| Compound | Space group | Case | Method | Remark | Result |
|---|---|---|---|---|---|
| Nb | - | - | DFT (LDA) | - | N(E) within ~0.2 eV of E_F 1.446 states/eV per atom; mean magnitude of the group velocity on the Fermi surface 5.841 10⁵ m/s |
| ordered WSe₁.₅Te₀.₅ | - | ultrathin sheet | Stillinger-Weber (force field) | - | mean 2D Young's modulus 113.3 N/m |
| InGa5P6 | Cm | -1.5% biaxial strain in the (001) plane | DFT-PBE | - | min. optical phonon freq. at Γ (imag. as negative) 55.61 cm-1 |
| Zr₂CN | P4/mmm, No. 123 | P4/mmm configuration, 67% heteroatomic pairs | DFT-PBE | - | N(E) within ~0.4 eV of E_F 0.252 states/eV per atom; total-energy difference E − E(ordered P4mm) -12.48 meV atom⁻¹ |
| Ti4S5Se3 | P3m1 | P3m1 order with 25% unlike pairs | PBE+D3(BJ) | - | formation energy per atom -1.17 eV/atom |
| Ag3Pt | Pm-3m | +2.25% biaxial strain in the (001) plane, other dimensions held | DFT-r2SCAN | - | N(E) within ~0.2 eV of E_F 0.258 states/eV per atom; mean magnitude of the group velocity on the Fermi surface 9.405 10⁵ m/s; strain energy 13.56 meV atom⁻¹; mean biaxial stress (tension positive) 5.553 GPa |
| ZnSnS₃ | R3c, No. 161 | - | LAK | doubtful: it includes the strain energy of another functional's geometry | formation energy per atom -0.56 eV/atom |
| ordered HfSSe₀.₅Te₀.₅ | - | ultrathin sheet | DFT-PBEsol | doubtful | N(E) within ~0.2 eV of E_F 0.109 states/eV per atom |
| ordered CdS₀.₆Se₀.₄ | R3m, No. 160 | - | revTPSS | - | average electron effective mass 0.11 m_e |
| SrSc₂TiO₆ | R32, No. 155 | - | LAK | doubtful | harmonic average of the effective mass of holes over crystal directions 1.671 m_e |
| NbWS2Se2 | P-6m2 | +1.5% uniaxial strain along [11-20] | PBE+D3(BJ) | - | V/N 19.3 A^3/atom |
| YScIn₂N₄ | P2/m, No. 10 | +1% uniaxial deformation along [100] | GW (G0W0@PBE) | - | theoretical lowest direct bandgap 2.947 eV |